Calculated properties

[optB86b-vdW on r2SCAN geometries] WN (Pm-3m), Os_W (remark: not checked against measurements): defect formation energy of dissolved Os, chemical potentials fixed by bulk Os and bulk W = 1.74 eV
[r²SCAN] NbC (Fm-3m), Ga_C (remark: not checked against measurements): solution energy of Ga relative to bulk Ga and diamond = 3.73 eV
[PBEsol on r2SCAN geometries] RuAl (Pm-3m), substitutional vanadium on the ruthenium site (remark: not checked against measurements): defect formation energy of dissolved V, chemical potentials fixed by bulk V and bulk Ru = 0.80 eV
[RPBE on r2SCAN geometries] an extra B atom in amorphous TaC, relaxed from the largest voids, mean over sites (remark: not checked against measurements; a learned potential made the glass; the glass settled further at some sites): solution energy with respect to elemental bulk B = 0.19 eV
[RPBE on r2SCAN geometries] ScAl (Pm-3m), Os on Sc's site, rich limits set by the pure elements or spontaneous vacancies, ignoring other compounds (remark: not checked against measurements): dissolution energy of Os from bulk Os (Sc-rich) = 0.96 eV, dissolution energy of Os from bulk Os (Al-rich) = 0.10 eV
[RPBE on r2SCAN geometries] WC (P-6m2), Sb_C, chemical potentials bounded by the elemental phases or spontaneous vacancy formation, competing compounds not considered (remark: not checked against measurements): dissolution energy of Sb from bulk Sb (W-rich) = 8.24 eV, dissolution energy of Sb from bulk Sb (C-rich) = 8.65 eV
[r2SCAN+rVV10 on r2SCAN geometries] one additional Mo atom in a densified amorphous SiO2 network, +2 charge state, Fermi level at the middle of the gap, averaged over supercells using the most stable site in each (remark: not checked against measurements; the glass is a bond-switching model): solution energy with respect to elemental bulk Mo = 4.48 eV, E_sol (ref. free Mo atom) = -1.51 eV
[RPBE on r2SCAN geometries] Ta4N5 (I4/m), Li_Ta, chemical potentials bounded by the elemental phases or spontaneous vacancy formation, competing compounds not considered (remark: not checked against measurements): dissolution energy of Li from bulk Li (Ta-rich) = 0.06 eV, dissolution energy of Li from bulk Li (N-rich) = -1.71 eV